First-principles data

MgHg2ZnS4 (R3m) by HSE06 => computed Eg (direct) 1.552 eV
Ta3Rh (Fm-3m) by rSCAN => DOS within ~0.2 eV of EF 0.469 states/eV per atom, ⟨vF⟩ 3.545 10⁵ m/s
RhPdCuAl (F4̄3m), at 6 GPa by r2SCAN => DOS within ~0.2 eV of EF 0.253 states/eV per atom, ⟨vF⟩ 6.822 10⁵ m/s
TiNi2 (Fd-3m) by MS1 => E_form -0.39 eV per atom
In2Ga2PSb3 (P3m1), +0.8% uniaxial strain along [0001] by r2SCAN => minimum optical phonon frequency ω_min at the Γ point (imaginary modes negative) 29.71 cm-1
zinc blende boron nitride, +3.6% uniaxial strain along [111] by PBEsol => E_strained − E_unstrained 21.34 meV/atom, σ_uniaxial (tensile > 0) 31.34 GPa
TiWVC3 (P3m1), +1% biaxial strain in the (10-10) plane by TPSS => DOS within ~0.2 eV of EF 0.490 states/eV per atom
KLi₂F₃ (I4/mmm) by HSE06 (remark: without LO-TO splitting) => highest optical phonon frequency at Γ 479 cm-1
GaAl2As2Sb (Cm) by PET-OMat-S (machine-learned potential) (remark: without LO-TO splitting) => highest optical phonon frequency at Γ 342 cm-1
ordered Na₀.₅K₀.₅Br (Fm3̄m) by PBEsol => E_form -1.66 eV per atom
In2Mg (I4/mcm) by HSEsol (remark: without LO-TO splitting) => highest optical phonon frequency at Γ 301 cm-1
MgIn2SnN4 (I-42m) by TM => E_form -0.21 eV per atom
Ba₄CuZn (P4/mmm) by HSE06 (remark: without LO-TO splitting) => highest optical phonon frequency at Γ 103 cm-1
1T-niobium(IV) selenide by rVV10 => lattice constant a 3.525 Å, c-axis length 6.327 Å, theoretical density 6.120 g cm⁻³, average nearest-neighbor distance ⟨dNN⟩ 2.641 Å, min. Se–1NN distance 2.641 Å, largest Se–ligand distance in the first coordination shell 2.641 Å [lab value: a = 3.53, c = 6.29 Å (CdI2 type, listed with 1050 C); NbSe2 (2H, P63/mmc): density 6.3 g/cm³]
YPt₂Al (R3̄m) by HSE06 => DOS within ~0.2 eV of EF 0.431 states/eV per atom, ⟨vF⟩ 6.687 10⁵ m/s
YSi2NbO8 (I-4) by r2SCAN+rVV10 => hole effective mass mh* harmonically averaged over directions 1.560 m_e
ordered Ni₂Ge₀.₅Si₀.₅ (P4mm) by PET-OMat-S (machine-learned potential) => average volume per atom 12.0 A^3/atom
dilithium polonide (Li₂Po) (Fm3̄m) by HSE06 => computed electronic band gap 2.70 eV
CaNiPdSi₂ (I4̄m2) by PET-OMat-S (machine-learned potential) => bulk modulus B 104 GPa
Ta₃Ge₅As (C2) by r2SCAN => computed electronic band gap 0.00 eV
WRh (Pmma) by HSE06 => DOS within ~0.2 eV of EF 0.571 states/eV per atom, ⟨vF⟩ 6.078 10⁵ m/s
Cd5ZnSe4Te2 (Cm) by PBEsol => average volume per atom 29.0 A^3/atom
Ti₂MoZn₃ (P4/mmm) by PBEsol (remark: without LO-TO splitting) => highest optical phonon frequency at Γ 263 cm-1
RbNaCdTe₂ (I4̄m2) by PET-MAD-S 1.6+D3(BJ) (machine-learned potential) => GH 9.79 GPa, Hill-averaged Young's modulus 25.25 GPa, elastic stiffness coefficient c11 43.45 GPa, elastic stiffness coefficient c12 9.47 GPa, elastic stiffness coefficient c13 10.15 GPa, elastic stiffness coefficient c33 34.23 GPa